We ran rev-vdW-DF2 on NH2 adsorbed on Mo(321) precovered with 1.8 acac per nm² (1.67 nm² cell, acac: acetylacetonate) (remark: the layer has a lower arrangement that the search missed) and found that its shortest bond from adsorbate N to surface Mo is 2.16 Å and its longest N-H bond length within the adsorbate is 1.03 Å.